Computed values

crystal & space group & theory & remark & net magnetic moment [μB per atom] \\
\hline
monoclinic Ni2TiTe3 & P2_1/m & r²SCAN+rVV10 & - & 0.00 \\
Ni2FeF7 & C2/c & r²SCAN+U & - & 0.00 \\
hexagonal Ag3Ge2 & P-6m2 & r²SCAN & - & 0.00 \\
monoclinic NiCr2ZrO6 & P2/c & r²SCAN+U+rVV10 & - & 0.00 \\
HoNiPb5 & P2/m & r²SCAN & 4f moments left out & 0.00 \\
triclinic Mn2Re4O16(O2)·12H2O & P-1 & r²SCAN+rVV10 & - & 0.00 \\
Ge2Se5 & C2 & r²SCAN+rVV10 & - & 0.00 \\
BaHf2O5 & C2/m & r²SCAN & - & 0.00 \\
monoclinic MgPdV2O6 & C2/c & r²SCAN+U & - & 0.00 \\
monoclinic SrHfSnS5 & P2_1/c & r²SCAN & - & 0.00 \\
orthorhombic Ti2MoN4 & Pnma & r²SCAN & - & 0.00 \\
LaCr3 & P4/nmm & r²SCAN & - & 0.00 \\